perovskite BaTiO3 with 1 Bi for Ba and 1 Li for Ba in 8 formula units, lowest arrangement found, stress-free, space group P4mm by r²SCAN+rVV10 (remark: not checked against measurements) -> mean Ti–X distance (X = bonded atom) 1.932 Å, shortest Ti–X bond (X = any bonded atom) 1.769 Å, Ti effective coordination number 5, Δr_max(Ti) from the ideal site 0.26 Å, Δr_max(O) from the ideal site 0.09 Å
Ruddlesden-Popper phase Sr4Ti3O10 with 1 La-for-Sr and 1 Na-for-Sr substitutions per 2 formula units, lowest arrangement found, stress-free, space group P1 by r²SCAN+rVV10 (remark: not checked against measurements; the Ruddlesden-Popper cell can't hold tilts that may lower it) -> mean Ti–X distance (X = bonded atom) 1.945 Å, shortest Ti–X bond (X = any bonded atom) 1.837 Å, Ti effective coordination number 5.9, Δr_max(Ti) from the ideal site 0.16 Å, Δr_max(O) from the ideal site 0.32 Å
8-formula-unit perovskite CaTiO3 cell containing 1 La and 1 Li in place of Ca atoms, lowest arrangement found, stress-free, space group Pm by r²SCAN+rVV10 (remark: not checked against measurements) -> mean Ti–X distance (X = bonded atom) 1.945 Å, shortest Ti–X bond (X = any bonded atom) 1.842 Å, Ti effective coordination number 5.8, Δr_max(Ti) from the ideal site 0.17 Å, Δr_max(O) from the ideal site 0.54 Å
8-formula-unit perovskite BaTiO3 cell containing 1 La and 1 Na in place of Ba atoms, lowest arrangement found, stress-free, space group Cm by r²SCAN+rVV10 (remark: not checked against measurements) -> mean Ti–X distance (X = bonded atom) 1.955 Å, shortest Ti–X bond (X = any bonded atom) 1.856 Å, Ti effective coordination number 5.4, Δr_max(Ti) from the ideal site 0.19 Å, Δr_max(O) from the ideal site 0.12 Å